{"compound": "cubic Ti3Zn2O(001)", "space_group": "P4_132, cubic", "system": "film 10.1 angstroms in thickness", "method": "DFT-r2SCAN", "mean distance to the nearest neighbour [Å]": 2.186, "distance between the film's outermost nuclei [Å]": 9.374, "shortest distance between two atoms [Å]": 1.902}